Simulation summary

r²SCAN+rVV10 with HSE06 band edges run on monolayer zirconium disulfide stacked on monolayer zirconium diselenide (remark: this method failed a lab check: barrier for holes) finished: valence-band edge of ZrSe2 above that of ZrS2 = 0.990 eV
r²SCAN+rVV10 with HSE06 band edges run on monolayer PtSTe stacked on monolayer zirconium disulfide (remark: unreliable, as it has next to no gap; this method failed a lab check: barrier for holes) finished: valence-band edge of ZrS2 above that of PtSTe = -1.72 eV
r²SCAN+rVV10 with HSE06 band edges run on monolayer MoTeSe stacked on monolayer Mo0.25W0.75Se2 (remark: this method failed a lab check: barrier for holes) finished: valence-band edge of Mo0.25W0.75Se2 above that of MoTeSe = 0.388 eV
r²SCAN+rVV10 with HSE06 band edges run on BiI3 on SnSe2 (remark: this method failed a lab check: barrier for holes) finished: valence-band edge of SnSe2 above that of BiI3 = 0.312 eV
r²SCAN+rVV10 with HSE06 band edges run on monolayer HfSSe stacked on monolayer PtSSe (remark: this method failed a lab check: barrier for holes) finished: valence-band edge of PtSSe above that of HfSSe = 0.159 eV
r²SCAN+rVV10 with HSE06 band edges run on monolayer platinum diselenide stacked on monolayer WSSe (remark: this method failed a lab check: barrier for holes) finished: valence-band edge of WSSe above that of PtSe2 = 0.558 eV
r²SCAN+rVV10 with HSE06 band edges run on monolayer tungsten disulfide stacked on monolayer WSSe (remark: this method failed a lab check: barrier for holes) finished: valence-band edge of WSSe above that of WS2 = 0.607 eV
r²SCAN+rVV10 with HSE06 band edges run on monolayer WTeSe stacked on monolayer tin monosulfide (remark: this method failed a lab check: barrier for holes) finished: valence-band edge of SnS above that of WTeSe = 0.257 eV